DFT results

## ScInN2 (P4/mmm), -1.5% uniaxial strain along [001]
PBEsol results
electron band mass: 0.12 m_0

## trigonal Sb2GaAs3 (P3m1), at the lattice parameters of In2GaAs3
PBEsol results
N(E) within ~0.4 eV of E_F: 0.395 states/eV per atom

## WSSe, sheet, +2% uniaxial strain in its plane, at right angles to a shortest lattice vector
GFN1-xTB (tight binding) results
m_h* (harmonic average over directions): 0.741 m_0
strain energy E_s: 3.946 meV/atom
uniaxial stress (tension positive): 2.032 N/m

## cubic CoPdSi (F-43m)
PBE results
E_form: -0.39 eV/atom

## orthorhombic LiAuTe (Fddd)
HSE06@PBE results
calculated bandgap: 1.82 eV

## δ-WN (P-6m2)
MACE-MPA-0 (machine-learned potential) results
E − E(NiAs-type): -38.51 meV/atom

## trigonal BAl2As3 (P3m1)
PBEsol results
ρ: 4.042 g/cc
average nearest-neighbor distance: 2.267 Å
cell parameter a: 3.801 Å
unit-cell edge length c: 9.504 Å
average of the 4 shortest interatomic distances from the B site: 2.233 Å

## cubic Ti6Co8Ni8Ge7 (Fm-3m)
PBE results
volume per atom: 12.6 Å^3/atom